First-principles data

## hydroxylated monoclinic HfO2(-111), with 2.3 terminal OH and 2.3 bridging OH per nm², band of the symmetric Hf-O stretch of OH bonded to two Hf (one mode per cell) at the reacting site after the step O-H* + MoOCl4 → O-MoOCl3* + HCl, 1.3 nm² cell
r2SCAN+rVV10 results
remark: such values missed their lab check in r2SCAN+rVV10; other bonds also changed, which the equation doesn't show; the product may have lower forms; less sure, as it couples to atoms that were held
harmonic normal-mode frequency: 499 cm-1
harmonic frequency of the deuterated isotopologue (D replacing H): 484 cm-1